{"compound": "orthorhombic Ti3SiO", "space_group": "#63", "system": "(130) face", "method": "r²SCAN", "surface formation energy [J m⁻²]": 1.6}
{"compound": "monoclinic PrH3", "space_group": "#12", "method": "GGA-PBEsol", "mean atomic volume [Å³ per atom]": 10}
{"compound": "tetragonal SnPt2", "space_group": "#139", "method": "r2SCAN+rVV10", "net magnetic moment μ [Bohr magnetons per atom]": 0.0}
{"compound": "monoclinic Sn2CaBaSb4", "space_group": "#6", "method": "r²SCAN", "mean atomic volume [Å³ per atom]": 34}
{"compound": "rhombohedral KClF6", "space_group": "#148", "method": "r²SCAN", "incompressibility [GPa]": 20}
{"compound": "trigonal SiP2ON4", "space_group": "#147", "system": "NSP calculation", "method": "r2SCAN+rVV10", "formation energy [eV atom⁻¹]": -0.9}
{"compound": "orthorhombic CuPtTa", "space_group": "#44", "system": "(013) face", "method": "r²SCAN", "surface formation energy [J m⁻²]": 2.4}
{"compound": "monoclinic CoSr2Se4", "space_group": "#7", "method": "r²SCAN", "net magnetic moment μ [Bohr magnetons per atom]": 0.1}